Relaxed structures from a DFT study of Pd on Sb's site in BiSbTe3 (P2/m)

They can include metastable forms and reference structures, such as a clean host or a free molecule. Learned potentials proposed many of the starting structures, and made any amorphous part.

A periodic cell (Bi10PdSb9Te30, charge +1), relaxed in HSE06:
50
Lattice="-7.5259 8.6777 0.0044 5.0161 4.3389 10.3884 2.5098 8.6777 -10.3928" pbc="T T T"
Sb 1.277 10.871 -8.468
Bi -2.551 13.029 -8.439
Te 0.057 8.694 -6.754
Te 0.102 13.061 -6.793
Te 3.678 10.857 -6.695
Te -3.913 15.209 -6.691
Te -1.184 6.517 -3.729
Te -5.096 13.03 -3.676
Te -1.247 15.169 -3.733
Te 2.254 8.944 -3.376
Te -0.881 10.867 -3.404
Te 2.249 12.73 -3.368
Sb -6.276 10.848 -2.06
Sb 1.23 6.546 -1.953
Bi -2.517 8.661 -2.039
Bi -2.511 13.025 -1.996
Bi 5.025 12.989 -2.029
Sb 1.217 15.133 -1.988
Bi -2.522 17.336 -2.027
Pd 1.233 10.847 -1.687
Te 0.111 8.861 -0.15
Te 3.532 10.842 -0.125
Te 0.099 12.815 -0.148
Te -0.021 4.327 -0.011
Te -3.769 6.512 -0.026
Te 3.759 6.516 0.027
Te -3.789 10.831 -0.005
Te 7.496 12.986 0.008
Te 3.726 15.199 -0.016
Te -0.017 17.365 -0.005
Bi 2.474 4.35 1.984
Sb -1.251 6.502 2.016
Bi -5.028 8.717 2.007
Sb -1.25 10.853 2.001
Sb 6.289 10.912 1.969
Bi 2.497 13.033 2.009
Bi 2.493 8.673 2.051
Sb -1.259 15.218 2.088
Te 1.176 6.482 3.733
Te -2.429 8.648 3.664
Te 5.111 8.632 3.686
Te 1.191 10.852 3.724
Te -2.431 12.995 3.667
Te 1.219 15.208 3.723
Te 3.78 6.488 6.625
Te -0.103 8.658 6.699
Te -3.739 10.832 6.673
Te -0.089 13.04 6.68
Bi 2.508 8.665 8.331
Sb -1.269 10.797 8.378

A periodic cell (Bi10PdSb9Te30, net moment 1 μB), relaxed in HSE06:
50
Lattice="-7.5259 8.6777 0.0044 5.0161 4.3389 10.3884 2.5098 8.6777 -10.3928" pbc="T T T"
Sb 1.286 10.864 -8.48
Bi -2.544 13.078 -8.388
Te 0.084 8.678 -6.763
Te 0.142 13.075 -6.797
Te 3.702 10.853 -6.698
Te -3.816 15.216 -6.65
Te -1.161 6.519 -3.738
Te -5.098 13.042 -3.694
Te -1.222 15.174 -3.745
Te -1.079 10.851 -3.6
Te 2.274 8.943 -3.386
Te 2.262 12.733 -3.383
Bi -2.509 8.68 -2.091
Sb -6.273 10.853 -2.061
Bi -2.506 12.976 -2.051
Sb 1.255 6.569 -1.96
Bi 5.004 12.99 -2.008
Sb 1.219 15.097 -1.997
Bi -2.514 17.335 -2.023
Pd 1.209 10.84 -1.765
Te 0.131 8.884 -0.191
Te 0.145 12.786 -0.213
Te 0.001 4.32 -0.016
Te -3.756 6.507 -0.021
Te -3.761 10.835 -0.025
Te 3.761 10.85 0.016
Te -3.749 15.188 0.029
Te 3.756 15.198 -0.024
Te 0.009 17.357 0.004
Te -0.006 21.675 0.011
Sb 6.246 10.891 1.894
Bi 2.501 4.337 1.974
Sb -1.232 6.508 1.984
Bi -5.036 8.684 2.027
Bi 2.507 8.659 2.009
Sb -1.223 10.848 1.974
Bi 2.524 13.032 2.003
Sb -1.223 15.219 2.082
Te -2.386 8.662 3.635
Te 1.201 6.483 3.708
Te 5.123 8.627 3.661
Te 1.215 10.85 3.702
Te -2.407 12.987 3.651
Te 1.241 15.207 3.743
Te 3.786 6.485 6.636
Te -0.078 8.672 6.697
Te -3.731 10.828 6.675
Te -0.101 13.026 6.675
Bi 2.514 8.67 8.34
Sb -1.26 10.789 8.365

A periodic cell (Bi10PdSb9Te30, charge -1), relaxed in HSE06:
50
Lattice="-7.5259 8.6777 0.0044 5.0161 4.3389 10.3884 2.5098 8.6777 -10.3928" pbc="T T T"
Sb 1.293 10.861 -8.469
Bi -2.547 13.108 -8.354
Te 0.164 13.081 -6.794
Te 0.098 8.68 -6.733
Te 3.718 10.857 -6.688
Te -3.71 15.227 -6.581
Te -1.381 10.831 -3.89
Te -1.154 6.526 -3.746
Te -5.119 13.074 -3.692
Te -1.201 15.175 -3.738
Te -1.233 19.499 -3.705
Te 2.274 8.964 -3.356
Te 2.257 12.713 -3.35
Bi -2.496 8.726 -2.165
Bi -2.503 12.899 -2.129
Sb 1.273 6.585 -1.954
Sb -6.289 10.855 -2.039
Bi 4.979 12.991 -1.987
Sb 1.212 15.074 -1.978
Bi -2.52 17.319 -2.006
Pd 1.219 10.838 -1.746
Te 0.133 8.915 -0.199
Te 0.16 12.77 -0.225
Te 0.001 4.313 -0.014
Te -3.757 6.508 -0.005
Te 3.764 6.502 0.013
Te -7.509 8.678 0.02
Te -3.75 10.839 -0.033
Te 3.774 15.199 -0.011
Te 0.017 17.344 0.035
Te 3.893 10.856 0.113
Sb 6.235 10.884 1.903
Bi 2.523 4.332 1.979
Sb -1.238 6.508 1.967
Bi 2.502 8.641 1.986
Bi -5.043 8.665 2.04
Sb -1.216 10.845 1.959
Bi 2.526 13.041 2.023
Sb -1.208 15.23 2.056
Te 5.126 8.622 3.649
Te -2.362 8.666 3.615
Te -2.404 12.987 3.643
Te 1.211 6.487 3.698
Te 1.221 10.849 3.693
Te 1.207 15.206 3.759
Te 3.771 6.485 6.655
Te -0.073 8.686 6.708
Te -0.146 12.998 6.694
Bi 2.512 8.683 8.353
Sb -1.266 10.79 8.363

A periodic cell (Bi10PdSb9Te30, charge -2, net moment 1 μB), relaxed in HSE06:
50
Lattice="-7.5259 8.6777 0.0044 5.0161 4.3389 10.3884 2.5098 8.6777 -10.3928" pbc="T T T"
Sb 1.262 10.895 -8.43
Bi -2.536 13.107 -8.338
Te 0.146 13.06 -6.795
Te 0.09 8.665 -6.741
Te 3.714 10.862 -6.665
Te -3.747 15.225 -6.595
Te -1.309 10.818 -3.803
Te -1.159 6.534 -3.733
Te -5.107 13.059 -3.675
Te -1.185 15.157 -3.749
Te 2.321 8.871 -3.418
Te 2.308 12.808 -3.415
Bi -2.471 8.723 -2.099
Bi -2.479 12.902 -2.1
Sb 1.294 6.578 -1.98
Sb -6.287 10.845 -2.009
Bi 4.966 13.007 -2.012
Sb 1.233 15.079 -2.003
Bi -2.53 17.306 -2.029
Pd 1.204 10.833 -1.813
Te 0.08 8.822 -0.113
Te 0.114 12.858 -0.132
Te -0.004 4.318 0.006
Te -3.761 6.504 0.012
Te -7.502 8.674 0.001
Te -3.755 10.847 -0.019
Te 3.82 10.85 0.048
Te -3.758 15.178 0.018
Te 3.78 15.195 -0.005
Te 0.011 17.351 0.034
Sb -1.199 6.596 1.895
Sb 6.181 10.851 1.867
Bi 2.513 4.34 1.996
Bi 2.52 8.646 2.002
Bi -5.074 8.661 2.043
Sb -1.209 10.85 1.952
Bi 2.51 13.043 2.026
Sb -1.165 15.159 1.957
Te 5.141 8.624 3.603
Te -2.369 8.676 3.612
Te -2.394 12.994 3.63
Te 1.207 6.502 3.701
Te 1.213 10.849 3.706
Te 1.2 15.189 3.743
Te 3.788 6.501 6.658
Te -0.077 8.679 6.723
Te -3.737 10.822 6.681
Te -0.133 13.005 6.734
Bi 2.514 8.686 8.362
Sb -1.284 10.809 8.398

A periodic cell (Bi10PdSb9Te30, charge -3), relaxed in HSE06:
50
Lattice="-7.5259 8.6777 0.0044 5.0161 4.3389 10.3884 2.5098 8.6777 -10.3928" pbc="T T T"
Sb 1.274 10.923 -8.417
Bi -2.557 13.091 -8.35
Te 0.087 8.683 -6.705
Te 0.082 12.994 -6.701
Te 3.719 10.908 -6.649
Te -3.764 15.218 -6.618
Te -1.196 6.526 -3.755
Te 2.507 8.686 -3.797
Te -1.27 10.888 -3.836
Te -5.095 12.994 -3.654
Te -1.177 15.197 -3.711
Te 2.427 13.088 -3.604
Pd 0.445 9.472 -2.267
Sb 1.283 6.765 -2.113
Bi -2.339 8.777 -2.071
Bi -2.498 12.937 -2.079
Sb -6.277 10.855 -1.983
Bi 4.922 13.038 -2.016
Sb 1.277 15.118 -2.033
Bi -2.542 17.355 -2.021
Te 0.009 0.039 0.036
Te 3.748 6.548 0.008
Te -3.737 10.876 0.013
Te 3.777 15.214 0.024
Te -0.026 4.364 0.059
Te -3.777 6.53 0.057
Te 3.825 10.862 0.066
Te 0.007 13.032 0.067
Te -0.016 17.378 0.064
Te -0.018 8.701 0.214
Sb 6.198 10.855 1.936
Sb -1.19 15.145 1.899
Bi 2.543 4.397 2.039
Sb -1.269 6.519 2.013
Bi -5.063 8.687 2.047
Sb -1.218 10.888 1.965
Bi 2.568 8.692 2.075
Bi 2.497 13.061 2.061
Te 1.224 6.539 3.748
Te -2.411 8.693 3.668
Te 5.14 8.726 3.692
Te 1.197 10.881 3.75
Te -2.432 13.067 3.689
Te 1.154 15.186 3.726
Te 3.814 6.556 6.702
Te -3.751 10.868 6.693
Te -0.083 8.736 6.786
Te -0.159 13.02 6.781
Bi 2.55 8.705 8.417
Sb -1.291 10.876 8.441

A periodic cell (Bi10PdSb9Te30, charge -1, net moment 2 μB), relaxed in HSE06:
50
Lattice="-7.5259 8.6777 0.0044 5.0161 4.3389 10.3884 2.5098 8.6777 -10.3928" pbc="T T T"
Sb 1.264 10.896 -8.437
Bi -2.535 13.058 -8.398
Te 0.081 8.67 -6.752
Te 0.116 13.044 -6.795
Te 3.705 10.861 -6.677
Te -3.865 15.208 -6.686
Te -1.173 6.527 -3.733
Te -5.084 13.03 -3.675
Te -1.205 15.157 -3.741
Te 2.329 8.827 -3.471
Te -0.988 10.838 -3.505
Te 2.314 12.833 -3.448
Sb 1.277 6.551 -2.002
Bi -2.468 8.693 -2.032
Sb -6.273 10.842 -2.029
Bi -2.464 12.97 -2.027
Bi 4.994 12.996 -2.031
Sb 1.245 15.11 -2.022
Bi -2.532 17.325 -2.031
Pd 1.249 10.832 -1.792
Te 0.065 8.777 -0.082
Te 3.65 10.843 -0.081
Te 0.079 12.894 -0.082
Te -0.011 4.324 0.003
Te -3.762 6.503 -0.003
Te 3.764 6.511 0.015
Te -3.77 10.841 -0.011
Te 3.764 15.194 -0.014
Te 0 17.366 0.005
Sb -1.209 6.568 1.922
Sb 6.24 10.864 1.914
Bi 2.493 4.354 1.999
Bi -5.05 8.69 2.015
Bi 2.53 8.675 2.019
Sb -1.218 10.851 1.956
Bi 2.516 13.026 2.006
Sb -1.198 15.159 1.965
Te 5.138 8.643 3.622
Te -2.404 8.66 3.629
Te -2.403 13.002 3.632
Te 1.198 6.506 3.707
Te 1.202 10.853 3.71
Te 1.209 15.187 3.699
Te 3.796 6.499 6.639
Te -0.084 8.664 6.712
Te -3.729 10.827 6.67
Te -0.092 13.034 6.719
Bi 2.523 8.673 8.344
Sb -1.277 10.818 8.398
Te -2.504 12.999 10.375

A periodic cell (Bi10PdSb9Te30, charge +1), relaxed in DD-RSH-CAM:
50
Lattice="-7.5259 8.6777 0.0044 5.0161 4.3389 10.3884 2.5098 8.6777 -10.3928" pbc="T T T"
Sb 1.269 10.865 -8.453
Bi -2.546 13.03 -8.41
Te 0.09 13.045 -6.776
Te 0.042 8.69 -6.74
Te 3.688 10.86 -6.675
Te -3.905 15.199 -6.665
Te -1.189 6.517 -3.757
Te -1.257 15.169 -3.764
Te -5.092 13.04 -3.698
Te 2.255 8.941 -3.407
Te -0.89 10.877 -3.446
Te 2.243 12.732 -3.389
Bi -2.51 8.669 -2.06
Sb -6.277 10.85 -2.068
Sb 1.232 6.552 -1.959
Bi -2.505 13.023 -2.011
Bi 5.012 12.99 -2.04
Sb 1.217 15.134 -2.002
Bi -2.528 17.338 -2.038
Pd 1.233 10.842 -1.705
Te 0.1 8.856 -0.142
Te 3.55 10.841 -0.105
Te 0.103 12.824 -0.143
Te -0.024 4.33 -0.015
Te -3.764 6.511 -0.026
Te 3.766 6.514 0.033
Te -3.786 10.834 -0.007
Te 7.502 12.985 0.004
Te 3.723 15.204 -0.016
Te -0.016 17.359 -0.001
Bi 2.475 4.352 2
Sb -1.246 6.501 2.025
Bi -5.028 8.714 2.029
Sb -1.243 10.849 2.003
Sb 6.268 10.905 1.971
Bi 2.495 13.032 2.015
Bi 2.492 8.673 2.062
Sb -1.25 15.213 2.103
Te -2.426 8.641 3.687
Te 5.106 8.642 3.717
Te -2.437 12.99 3.693
Te 1.19 6.482 3.758
Te 1.201 10.856 3.754
Te 1.239 15.203 3.762
Te 3.773 6.492 6.596
Te -3.747 10.835 6.649
Te -0.097 8.662 6.675
Te -0.091 13.04 6.652
Bi 2.506 8.664 8.315
Sb -1.273 10.801 8.367

A periodic cell (Bi10PdSb9Te30, net moment 1 μB), relaxed in DD-RSH-CAM:
50
Lattice="-7.5259 8.6777 0.0044 5.0161 4.3389 10.3884 2.5098 8.6777 -10.3928" pbc="T T T"
Sb 1.282 10.86 -8.466
Bi -2.54 13.075 -8.365
Te 0.129 13.063 -6.783
Te 0.078 8.672 -6.747
Te 3.713 10.856 -6.677
Te -3.814 15.21 -6.624
Te -1.164 6.517 -3.766
Te -1.235 15.176 -3.776
Te -1.097 10.853 -3.651
Te -5.092 13.05 -3.718
Te 2.277 8.947 -3.406
Te 2.265 12.737 -3.395
Bi -2.501 8.684 -2.106
Sb -6.274 10.854 -2.068
Bi -2.498 12.977 -2.064
Sb 1.259 6.571 -1.964
Bi 5 12.992 -2.023
Sb 1.218 15.105 -2.011
Bi -2.514 17.334 -2.032
Pd 1.198 10.839 -1.777
Te 0.123 8.876 -0.178
Te 0.143 12.797 -0.204
Te 0 4.324 -0.022
Te -3.752 6.507 -0.022
Te -3.761 10.835 -0.024
Te 3.752 10.846 0.015
Te -3.74 15.185 0.034
Te 3.751 15.204 -0.023
Te 0.012 17.348 0.003
Te -0.003 21.675 0.005
Sb 6.242 10.884 1.903
Bi 2.502 4.339 1.988
Sb -1.224 6.509 1.989
Bi -5.035 8.685 2.042
Bi 2.506 8.657 2.024
Sb -1.217 10.845 1.976
Bi 2.521 13.032 2.013
Sb -1.213 15.216 2.096
Te 1.213 6.481 3.735
Te 5.119 8.635 3.688
Te -2.391 8.655 3.654
Te 1.225 10.85 3.732
Te -2.41 12.982 3.675
Te 1.261 15.209 3.788
Te 3.777 6.487 6.607
Te -3.74 10.831 6.647
Te -0.073 8.675 6.675
Te -0.1 13.027 6.651
Bi 2.514 8.669 8.325
Sb -1.264 10.793 8.359

A periodic cell (Bi10PdSb9Te30, charge -1), relaxed in DD-RSH-CAM:
50
Lattice="-7.5259 8.6777 0.0044 5.0161 4.3389 10.3884 2.5098 8.6777 -10.3928" pbc="T T T"
Sb 1.289 10.859 -8.46
Bi -2.542 13.099 -8.337
Te 0.162 13.074 -6.77
Te 0.103 8.679 -6.707
Te 3.719 10.859 -6.657
Te -3.724 15.227 -6.553
Te -1.368 10.832 -3.919
Te -1.156 6.524 -3.776
Te -1.209 15.18 -3.771
Te -5.117 13.079 -3.719
Te 2.262 8.973 -3.381
Te 2.25 12.709 -3.374
Bi -2.492 8.722 -2.172
Bi -2.497 12.908 -2.137
Sb 1.275 6.586 -1.958
Sb -6.29 10.857 -2.045
Bi 4.976 12.988 -2.004
Sb 1.214 15.08 -1.989
Bi -2.525 17.323 -2.017
Pd 1.214 10.84 -1.75
Te 0.125 8.905 -0.195
Te 0.154 12.779 -0.219
Te 0.002 4.319 -0.019
Te -3.754 6.513 -0.009
Te -7.508 8.678 0.012
Te -3.751 10.837 -0.034
Te -3.754 15.175 0.017
Te 3.768 15.202 -0.012
Te 0.015 17.339 0.03
Te 3.886 10.854 0.112
Sb 6.245 10.88 1.916
Bi 2.523 4.333 1.994
Sb -1.231 6.51 1.964
Bi 2.505 8.642 2.003
Bi -5.039 8.67 2.05
Sb -1.214 10.844 1.96
Bi 2.527 13.039 2.031
Sb -1.202 15.226 2.062
Te -2.363 8.663 3.638
Te 1.213 6.481 3.733
Te 5.127 8.627 3.675
Te 1.226 10.847 3.724
Te -2.4 12.983 3.667
Te 1.221 15.205 3.799
Te 3.765 6.483 6.622
Te -0.077 8.685 6.683
Te -3.748 10.822 6.655
Te -0.148 13.002 6.672
Bi 2.511 8.681 8.338
Sb -1.269 10.794 8.361

A periodic cell (Bi10PdSb9Te30, charge -2, net moment 1 μB), relaxed in DD-RSH-CAM:
50
Lattice="-7.5259 8.6777 0.0044 5.0161 4.3389 10.3884 2.5098 8.6777 -10.3928" pbc="T T T"
Sb 1.264 10.888 -8.428
Bi -2.536 13.098 -8.325
Te 0.146 13.056 -6.767
Te 0.102 8.666 -6.713
Te 3.714 10.863 -6.632
Te -3.757 15.225 -6.566
Te -1.161 6.533 -3.765
Te -1.312 10.817 -3.842
Te -1.192 15.163 -3.781
Te -5.111 13.063 -3.698
Te 2.318 8.862 -3.463
Te 2.308 12.82 -3.456
Bi -2.47 8.721 -2.109
Bi -2.475 12.907 -2.111
Sb 1.296 6.583 -1.987
Sb -6.288 10.85 -2.016
Bi 4.962 13.004 -2.027
Sb 1.234 15.08 -2.013
Bi -2.537 17.31 -2.042
Pd 1.209 10.834 -1.82
Te 0.071 8.807 -0.102
Te 0.105 12.871 -0.119
Te -0.001 4.325 0.002
Te -3.761 6.509 0.007
Te -7.504 8.676 -0.002
Te -3.755 10.845 -0.019
Te -3.753 15.174 0.016
Te 3.775 15.197 -0.007
Te 0.008 17.347 0.028
Te 3.827 10.85 0.055
Sb -1.201 6.584 1.903
Sb 6.202 10.849 1.884
Bi 2.515 4.34 2.011
Bi 2.522 8.648 2.017
Sb -1.208 10.848 1.954
Bi 2.513 13.041 2.037
Sb -1.164 15.161 1.965
Bi -5.066 8.665 2.056
Te 5.144 8.627 3.634
Te -2.37 8.672 3.64
Te 1.208 6.499 3.735
Te 1.217 10.849 3.738
Te -2.39 12.992 3.656
Te 1.208 15.188 3.781
Te 3.783 6.5 6.625
Te -3.743 10.822 6.648
Te -0.083 8.681 6.698
Te -0.138 13.007 6.711
Bi 2.513 8.686 8.349
Sb -1.286 10.813 8.394

A periodic cell (Bi10PdSb9Te30, charge -3), relaxed in DD-RSH-CAM:
50
Lattice="-7.5259 8.6777 0.0044 5.0161 4.3389 10.3884 2.5098 8.6777 -10.3928" pbc="T T T"
Sb 1.278 10.919 -8.409
Bi -2.555 13.086 -8.332
Te 0.088 8.679 -6.69
Te 0.069 12.989 -6.681
Te 3.728 10.91 -6.623
Te -3.775 15.221 -6.596
Te -1.274 10.886 -3.86
Te -1.201 6.533 -3.785
Te 2.499 8.703 -3.817
Te -5.096 13.01 -3.674
Te -1.193 15.203 -3.744
Te 2.42 13.069 -3.611
Pd 0.437 9.476 -2.278
Sb 1.287 6.763 -2.122
Bi -2.349 8.777 -2.084
Bi -2.488 12.948 -2.084
Sb -6.282 10.865 -1.986
Bi 4.922 13.026 -2.029
Sb 1.264 15.111 -2.036
Bi -2.545 17.362 -2.024
Te 0.005 0.041 0.032
Te 3.747 6.548 0.007
Te -3.737 10.873 0.012
Te 3.771 15.211 0.025
Te -0.02 4.373 0.052
Te -3.773 6.537 0.053
Te 3.82 10.865 0.069
Te 0.015 13.027 0.068
Te -0.009 17.375 0.061
Te -0.016 8.697 0.208
Sb 6.213 10.855 1.944
Sb -1.189 15.147 1.911
Bi 2.537 4.402 2.048
Sb -1.26 6.516 2.021
Sb -1.211 10.889 1.971
Bi -5.061 8.689 2.06
Bi 2.564 8.695 2.087
Bi 2.495 13.055 2.068
Te -2.416 8.693 3.681
Te 5.155 8.711 3.704
Te -2.433 13.065 3.707
Te 1.235 6.535 3.78
Te 1.211 10.876 3.778
Te 1.168 15.183 3.752
Te 3.797 6.551 6.678
Te -3.761 10.868 6.664
Te -0.08 8.732 6.771
Te -0.138 13.028 6.773
Bi 2.549 8.706 8.403
Sb -1.295 10.876 8.436

A periodic cell (Bi10PdSb9Te30, charge -1, net moment 2 μB), relaxed in DD-RSH-CAM:
50
Lattice="-7.5259 8.6777 0.0044 5.0161 4.3389 10.3884 2.5098 8.6777 -10.3928" pbc="T T T"
Sb 1.264 10.89 -8.431
Bi -2.533 13.056 -8.383
Te 0.116 13.039 -6.768
Te 0.086 8.669 -6.726
Te -3.859 15.207 -6.651
Te 3.708 10.86 -6.646
Te -1.177 6.528 -3.764
Te -1.211 15.16 -3.773
Te -5.085 13.034 -3.699
Te 2.327 8.823 -3.509
Te -0.999 10.838 -3.546
Te 2.315 12.841 -3.481
Sb 1.276 6.555 -2.008
Bi -2.469 8.693 -2.044
Sb -6.275 10.845 -2.035
Bi -2.465 12.971 -2.041
Bi 4.991 12.996 -2.045
Sb 1.244 15.111 -2.028
Bi -2.536 17.328 -2.043
Pd 1.246 10.834 -1.806
Te 0.06 8.769 -0.075
Te 3.661 10.844 -0.074
Te 0.076 12.903 -0.074
Te -0.009 4.327 -0.001
Te -3.761 6.505 -0.004
Te 3.766 6.51 0.014
Te -3.769 10.841 -0.011
Te 3.762 15.194 -0.015
Te -0.001 17.362 0.002
Sb -1.21 6.559 1.931
Sb 6.246 10.861 1.924
Bi 2.495 4.353 2.014
Bi -5.045 8.689 2.029
Bi 2.531 8.675 2.033
Sb -1.217 10.848 1.961
Bi 2.516 13.024 2.017
Sb -1.199 15.161 1.974
Te 1.202 6.503 3.739
Te 5.139 8.645 3.653
Te -2.4 8.656 3.655
Te 1.208 10.851 3.742
Te -2.401 12.999 3.659
Te 1.213 15.187 3.731
Te 3.792 6.5 6.607
Te -3.733 10.829 6.638
Te -0.089 8.666 6.686
Te -0.094 13.036 6.695
Bi 2.52 8.673 8.331
Sb -1.278 10.822 8.392
Te -2.504 13 10.374
